First-principles data

Q: What does PET-OMAD-S+D3(BJ) (machine-learned potential) give for BaMgPH [P63mc] (-3% biaxial strain in the (0001) plane)?
A: The average volume per atom is 20.7 Å^3/atom.